O monovacancy close to the am-SiO2/beta-Ga2O3(-201) heterointerface, 5.1 Å into the amorphous SiO2 from interface 1, total charge 0, reaction: Si-Si + H2O → Si-OH + H-Si by RPBE (remark: one path at one site in one model; an end point may not be fully relaxed; the path dips below its end; not checked against measurements) -> final-state energy, E_FS, with the bare neutral site and H2O in the gas phase as the energy zero -0.24 eV